Simulation summary

N_O with added F near the a-Al<sub>2</sub>O<sub>3</sub>/a-InGaZnO<sub>4</sub> interface, 6.5 angstroms inside the InGaZnO<sub>4</sub> (amorphous) from interface 1 by r²SCAN (remark: one site in one model; includes a wider rearrangement of the stack; an unsure charge correction; its depth differs with its charge; not checked against measurements) -> energy change on passivation, atoms exchanged with F<sub>2</sub> molecules, Fermi level at midgap of amorphous InGaZnO<sub>4</sub> (negative if exothermic) -3.27 eV, E<sub>reaction</sub> (passivation by HF, −1/2 H<sub>2</sub>) at E<sub>F</sub> = E<sub>midgap</sub> of a-InGaZnO<sub>4</sub>, negative for exothermic -0.45 eV
an O vacancy with added F near the interface of amorphous SiO2 on amorphous InGaZnO4 (model 2), 0.5 Å into the amorphous InGaZnO4 from interface 2 by HSE (remark: one site in one model; the defect moves or rebonds away from this site; a lower structure may be missing; not checked against measurements) -> energy change on passivation, atoms exchanged with F<sub>2</sub> molecules, Fermi level at midgap of amorphous InGaZnO<sub>4</sub> (negative if exothermic) -2.74 eV, E<sub>reaction</sub> (passivation by HF, −1/2 H<sub>2</sub>) at E<sub>F</sub> = E<sub>midgap</sub> of a-InGaZnO<sub>4</sub>, negative for exothermic 0.17 eV